| Compound | Symmetry | System | Theory | Remark | Result |
|---|---|---|---|---|---|
| α-cristobalite SiO2(101) with 4.9 single silanols per nm² | - | surface O atom (bonded to Si, and to Hf of the adsorbate; 0.3 Å below the adsorbate-free surface's top heavy atom) beside the adsorbed product of the step O-Hf(OMe)3* + H2O → O-Hf(OH)(OMe)2* + MeOH (earlier: Hf(OMe)4 monomer binds at O-H and loses OMe as MeOH), coverage 0.61 per nm² | r2SCAN+rVV10 | the product may have lower forms | bond length O-Si 1.60 Å; bond length O-Hf (to the adsorbate) 1.95 Å |
| gaseous Ir(C5Me5)(CO) | - | name: carbonyl(pentamethylcyclopentadienyl)iridium | ωB97X-D3(BJ) | a ground state's spin is unsure | zero-point energy 6.307 eV |
| pair of neutral Sr and Pd atoms in vacuum | - | lowest electronic state found, spin-unrestricted | scalar-relativistic r2SCAN | - | net number of unpaired spins (0.3 Å apart) 2; net number of unpaired spins (0.4 Å apart) 2; net number of unpaired spins (0.45 Å apart) 4; net number of unpaired spins (0.5 Å apart) 0.00; net number of unpaired spins (0.6 Å apart) 2; net number of unpaired spins (0.7 Å apart) 2 |
| Nb | No. 229 | interstitial H at the 1/2⟨111⟩ screw dislocation, Burgers vector 1/2⟨111⟩, line along ⟨111⟩, one defect per 8.5 Å of line | RPBE on PBEsol geometries | the same calculation in r2SCAN missed its lab check in other metals | binding energy to the dislocation (positive if they attract) 0.02 eV |